[PBEsol ΔSCF on r²SCAN+rVV10 geometries] bare Cu(111), surface Cu atom (bonded to 9 Cu, and to O of the adsorbate; level with the adsorbate-free surface's top heavy atom; one of 3 alike) beside intact adsorbed OCH3, coverage 1.14 per nm²: Cu 2p3/2 BE (vs. EF, one-point calibration to experiment) = 932.41 eV, ΔEB(Cu 2p3/2) relative to the substrate line = -0.41 eV
[PBEsol ΔSCF on r²SCAN+rVV10 geometries] bare (111) face of Cu2O, surface Cu atom (bonded to 2 H and O, and to C of the adsorbate; 0.7 Å below the adsorbate-free surface's top heavy atom) beside reacted AlEt3 (split into C4H10Al (on Cu and O) and C2H5O (with O from the slab, with no bond to the surface)), adsorbed at a surface density of 0.81 × 10¹⁴ per cm² (remark: its lab check passed, but had no case like this; another termination may be more stable; the surface is metastable, as it has a lower form; its calibration, in a metal, may not carry over; other products may be lower; less sure for a transition metal in a compound): Cu 2p3/2 binding energy (referenced to the vacuum level of the adsorbate-free surface, calibrated to one measured line) = 937.98 eV